First-principles data

Compound  Symmetry  Functional  Remark  Mixing energy relative to Ta2V2C3 and Ta2Hf2C3 in the C2/m structure [meV per atom]
Ta2HfVC3  P1, No. 1  AM05  doubtful: it includes the strain energy of another functional's geometry  44.65